pre-reaction complex of the gas-phase abstraction Al(N(CH₃)₂)3 + F → Al(CH₃NCH₂)(N(CH₃)₂)2 + HF, doublet by ωB97X-D3(BJ) -> entropy at 298 K and 1 bar relative to the separated reactants -116.4 J/(mol K), Al-F distance (additional bond between the two reactants) 1.68 Å, Al-F Mayer bond order (additional bond between the two reactants) 1.05, total Hirshfeld charge on the first reactant's atoms 0.33 e, net spin population on the first reactant's atoms 1.00
the product complex of the gas-phase ligand exchange SiH2F2 + AlH3 → SiH3F + AlH2F, singlet by ωB97X-D3(BJ) -> entropy at 298 K and 1 bar relative to the separated reactants -131.6 J/(mol K), F-Al distance (additional bond between the two reactants) 1.99 Å, F-Al Mayer bond order (additional bond between the two reactants) 0.34, total Hirshfeld charge on the first reactant's atoms -0.05 e
reactant complex of the gas-phase protolysis Mo(N(CH3)2)4 + CH3CH(CH3)OH → Mo(CH3CH(CH3)O)(N(CH3)2)3 + HN(CH3)2, singlet by ωB97X-D3(BJ) -> entropy at 298 K and 1 bar relative to the separated reactants -161.8 J/(mol K), total Hirshfeld charge on the first reactant's atoms 0.06 e
an intermediate of the gas-phase oxidative addition Rh(EtCp) + SiH2Cl2 → RhH(SiHCl2)(EtCp), triplet, with both the old and the new bonds by ωB97X-D3(BJ) -> entropy at 298 K and 1 bar relative to the separated reactants -179.6 J/(mol K), total Hirshfeld charge on the first reactant's atoms 0.24 e, net spin population on the first reactant's atoms 1.85
product complex of the gas-phase ligand exchange TiH(N(CH3)2)2Cl + SiH4 → TiH2(N(CH3)2)2 + SiH3Cl, singlet by ωB97X-D3(BJ) -> entropy at 298 K and 1 bar relative to the separated reactants -152.0 J/(mol K), Ti-Si distance (additional bond between the two reactants) 2.73 Å, Ti-Si Mayer bond order (additional bond between the two reactants) 0.44, Ti-H distance (additional bond between the two reactants) 1.86 Å, Ti-H Mayer bond order (additional bond between the two reactants) 0.32, total Hirshfeld charge on the first reactant's atoms 0.00 e
reactant complex of the gas-phase abstraction Rh(acac)3 + CH3 → Rh(CH3C(O)CHC(CH2)O)(acac)2 + CH4, doublet; acac: acetylacetonate by ωB97X-D3(BJ) -> entropy at 298 K and 1 bar relative to the separated reactants -93.3 J/(mol K), total Hirshfeld charge on the first reactant's atoms 0.02 e, net spin population on the first reactant's atoms 0.03
an intermediate of the gas-phase ligand exchange YCl3 + AlI3 → YCl2I + AlClI2, singlet, with both the old and the new bonds by ωB97X-D3(BJ) -> entropy at 298 K and 1 bar relative to the separated reactants -174.3 J/(mol K), Y-I distance (additional bond between the two reactants) 3.01 Å, Y-I Mayer bond order (additional bond between the two reactants) 0.53, total Hirshfeld charge on the first reactant's atoms -0.18 e
reactant complex of the gas-phase ligand exchange Ru(acac)2(CO)2 + AlCl3 → Ru(acac)Cl(CO)2 + Al(acac)Cl2, singlet; acac: acetylacetonate by ωB97X-D3(BJ) -> entropy at 298 K and 1 bar relative to the separated reactants -190.6 J/(mol K), total Hirshfeld charge on the first reactant's atoms 0.36 e